Simulation summary

1. BaRh2Si2 (space group #139): r2SCAN formation energy -0.94 eV/atom